DFT results

BMe3 adsorbed on α-cristobalite SiO2(101) with 2.4 OSiMe3 and 2.4 OH per nm² (coverage 0.61 per nm², intact) was studied in rev-vdW-DF2//r2SCAN+rVV10 (remark: not checked against measurements; one of several forms of this termination), where its E<sub>slab</sub>+ads − E<sub>slab</sub> − E<sub>ads</sub>,free equals -0.39 eV.